DFT results

At the r²SCAN+U level, tetragonal ZnMnWO6 [P42nm] (at 600 kelvin) shows a frequency below which heat is carried (50%) of 62 cm-1 and a frequency below which heat is carried (90%) of 198 cm-1.

According to r²SCAN, monoclinic Ba2Y(BO3)2Cl [P21/m] (at 300 kelvin) has a frequency below which heat is carried (50%) of 43 cm-1 and a frequency below which heat is carried (90%) of 216 cm-1.

At the r²SCAN level, orthorhombic La3ScS6 [Pnnm] (at 300 kelvin) shows a frequency below which heat is carried (50%) of 49 cm-1 and a frequency below which heat is carried (90%) of 132 cm-1.

At the r²SCAN+rVV10 level, orthorhombic SrTeS3 [Pna21] (at 300 kelvin) shows a frequency below which heat is carried (50%) of 31 cm-1 and a frequency below which heat is carried (90%) of 196 cm-1.

At the r²SCAN+rVV10 level, orthorhombic Ba2GdInSe5 [Cmc21] (at 600 kelvin) shows a frequency below which heat is carried (50%) of 35 cm-1 and a frequency below which heat is carried (90%) of 89 cm-1.

At the r²SCAN level, tetragonal TiSn2O6 [P42/mnm] (at 600 kelvin) shows a frequency below which heat is carried (50%) of 82 cm-1 and a frequency below which heat is carried (90%) of 240 cm-1.

According to r²SCAN, Pt2Al [Pnma] (at 600 K) has a frequency below which heat is carried (50%) of 48 cm-1 and a frequency below which heat is carried (90%) of 124 cm-1.

At the r²SCAN level, tetragonal Nd2Fe2O3Se2 [I4/mmm] (at 600 kelvin) shows a frequency below which heat is carried (50%) of 87 cm-1 and a frequency below which heat is carried (90%) of 406 cm-1.

According to r²SCAN+U, tetragonal CrVAsO6 [P42nm] (at 300 kelvin) has a frequency below which heat is carried (50%) of 102 cm-1 and a frequency below which heat is carried (90%) of 268 cm-1.

At the r²SCAN level, orthorhombic MgCd2ZnO4 [Imma] (at 300 kelvin) shows a frequency below which heat is carried (50%) of 57 cm-1 and a frequency below which heat is carried (90%) of 164 cm-1.

According to r²SCAN+U, tetragonal CrHfNbO6 [P42nm] (at 600 kelvin) has a frequency below which heat is carried (50%) of 73 cm-1 and a frequency below which heat is carried (90%) of 237 cm-1.

At the r²SCAN+U level, trigonal Cu2GaCrO4 [P-3m1] (at 600 kelvin) shows a frequency below which heat is carried (50%) of 75 cm-1 and a frequency below which heat is carried (90%) of 246 cm-1.

At the r²SCAN+rVV10 level, tetragonal CsKYb2P2 [P4mm] (at 300 kelvin) shows a frequency below which heat is carried (50%) of 28 cm-1 and a frequency below which heat is carried (90%) of 83 cm-1.

At the r²SCAN level, orthorhombic Ba2YInO5 [Cmc21] (at 300 kelvin) shows a frequency below which heat is carried (50%) of 57 cm-1 and a frequency below which heat is carried (90%) of 168 cm-1.

At the r²SCAN+U level, monoclinic BaMnP2O7 [P21/c] (at 300 kelvin) shows a frequency below which heat is carried (50%) of 41 cm-1 and a frequency below which heat is carried (90%) of 144 cm-1.

At the r²SCAN level, CdBeSe2 [Pna21] (at 300 K) shows a frequency below which heat is carried (50%) of 30 cm-1 and a frequency below which heat is carried (90%) of 74 cm-1.

At the r²SCAN+rVV10 level, rhombohedral SrSnTe2 [R-3m] (at 300 kelvin) shows a frequency below which heat is carried (50%) of 44 cm-1 and a frequency below which heat is carried (90%) of 87 cm-1.

According to r²SCAN, cubic VCoSi [F-43m] (at 300 kelvin) has a frequency below which heat is carried (50%) of 160 cm-1 and a frequency below which heat is carried (90%) of 279 cm-1.

According to r²SCAN, orthorhombic neodymium oxytungstate [P212121] (at 600 kelvin) has a frequency below which heat is carried (50%) of 41 cm-1 and a frequency below which heat is carried (90%) of 109 cm-1.

According to r²SCAN+rVV10, Sr2SeS [R-3m] (at 600 K) has a frequency below which heat is carried (50%) of 66 cm-1 and a frequency below which heat is carried (90%) of 119 cm-1.

According to r²SCAN, double perovskite Ca2InNbO6 (at 600 kelvin) has a frequency below which heat is carried (50%) of 65 cm-1 and a frequency below which heat is carried (90%) of 236 cm-1.

At the r²SCAN level, orthorhombic dierbium trisulfide [Pnma] (at 300 kelvin) shows a frequency below which heat is carried (50%) of 50 cm-1 and a frequency below which heat is carried (90%) of 115 cm-1.

At the r²SCAN level, cubic Zr3SnO8 [P-43m] (at 300 kelvin) shows a frequency below which heat is carried (50%) of 102 cm-1 and a frequency below which heat is carried (90%) of 296 cm-1.

At the r²SCAN+U level, tetragonal Cr2TeO6 [P42/mnm] (at 600 kelvin) shows a frequency below which heat is carried (50%) of 103 cm-1 and a frequency below which heat is carried (90%) of 269 cm-1.